Task: estimate the Eliashberg theory (on r²SCAN's linear response, with PBEsol's spin-orbit correction) result for BiLa$_4$Se$_3$ (space group R$\bar{3}$m) (spin-orbit: if heavy).
Answer: isotropic Eliashberg T$_c$ (r2SCAN, SOC-corrected where applicable) 0.0 K, anisotropic Migdal–Eliashberg critical temperature T$_c$ (r²SCAN, SOC-corrected where applicable) 0.1 K, electron-phonon coupling constant 0.37, ω$_{log}$ 11.2 meV, Sommerfeld coefficient γ (r2SCAN, SOC-corrected where applicable) 13.03 mJ/(mol K²) and product λ⟨ω²⟩ of EPC constant and mean square phonon frequency in r2SCAN, with any SOC correction 58 meV²

Task: estimate the AMSET without the carriers' screening of phonons (r²SCAN's bands fitted to HSE06's, with spin-orbit coupling) result for LaGaTe2 (space group P21/m).
Answer: relative contribution of polar optical phonons to hole scattering in the pure crystal at 600 K 98 %, p-type power factor anisotropy at 600 K (AMSET, best-axis peak over worst-axis value at the same doping) 4.2, peak thermoelectric power factor (PF) for holes along the most favorable axis calculated with AMSET at 600 K 18.4 μW/(cm K²), hole conductivity σ$_p$ from AMSET (10¹⁹ holes/cm³, 600 K) 41 S/cm and μ$_h$ (p = 10¹⁹ cm⁻³, 600 K, AMSET) 25 cm²/(V s)

Task: estimate the DFT (r2SCAN) result for the (102) surface of In2VO5 (space group Pnma).
Answer: electron work function 4.47 eV

Q: What does PBEsol, with HSE06's band energies give for chalcopyrite ZnSiAs$_2$ (space group I$\bar{4}$2d)?
A: The acoustic-phonon resistivity share ρ$_{ac}$/ρ for electrons (nearest 5%) is 15 %, the τ$_m$ (electrons) is 92 fs, the μ$_e$ (best axis, full e–ph matrix elements) is 550 cm²/(V s), the abs(S) at n$_e$ = 10¹⁸ cm⁻³ (same model) is 400 μV K⁻¹, the electron density-of-states effective mass (HSE06) is 0.55 m₀ and the in-plane (basal) mobility of electrons in a uniaxial crystal is 550 cm²/(V s).